First-principles data

When Fe (phase not stated) is measured, the mean surface energy is 2.1 J/m² (generally measured just below melting point). The (10-10) facet of hcp iron (P63/mmc, No. 194) (4.3 Å thick layer) was studied in revPBE (remark: doubtful: it includes the strain energy of another functional's geometry), where its surface energy equals 3.2 J m⁻².
Within LDA, the (010) facet of Ga2AlP3 (Imm2, No. 44) (17.5 Å thick layer) (remark: doubtful: it includes the strain energy of another functional's geometry) is found to have a surface energy of 1.0 J m⁻².
The (11-20) facet of Ca3SSe2 (P-6m2, No. 187) (4.1 Å thick layer) was studied in revPBE+D3(BJ) (remark: doubtful: it includes the strain energy of another functional's geometry), where its surface energy equals 0.9 J m⁻².
Within GGA-PBE, the (001) facet of Cr3S4-type FeTi2S4 (C2/m, No. 12) (15.8 Å thick layer) is found to have a surface energy of 0.3 J m⁻².
The (010) facet of HfMoAs4 (Cm, No. 8) (5.0 Å thick layer) was studied in MACE-MPA-0 (machine-learned potential), where its surface energy equals 1.2 J m⁻².
Within PET-OMAD-S (machine-learned potential), the (100) surface of lautite (CuAsS) (Pnma) (5.6 Å film) is found to have a surface energy of 0.4 J m⁻².
Within GGA-PBEsol, the (010) facet of TiMo2 (Fmmm, No. 69) (11.4 Å thick layer) (remark: doubtful: it includes the strain energy of another functional's geometry) is found to have a surface energy of 2.6 J m⁻².
Experiment gives the (110) surface of ZnTe (F-43m) a surface energy of 0.56 J/m² ((110) face, fracture energy, fracture experiments). Within LDA, the (110) facet of ZnTe (zinc telluride) (F-43m, No. 216) (10.9 Å thick layer) is found to have a surface energy of 0.5 J m⁻².
The (100) facet of BiNbTe4 (Pmn21, No. 31) (3.8 Å thick layer) was studied in PET-OMAD-S (machine-learned potential), where its surface energy equals 0.3 J m⁻².
Within WC, the (010) surface of AuCuSb (Pmm2) (6.3 Å film) (remark: doubtful: it includes the strain energy of another functional's geometry) is found to have a surface energy of 1.0 J m⁻².
Within PW91, the (11-20) surface of Zn2SeTe (P3m1) (8.3 Å film) (remark: doubtful: it includes the strain energy of another functional's geometry) is found to have a surface energy of 0.2 J m⁻².
Within r²SCAN, the (010) facet of TiNbMo2 (Imm2, No. 44) (6.7 Å thick layer) is found to have a surface energy of 2.7 J m⁻².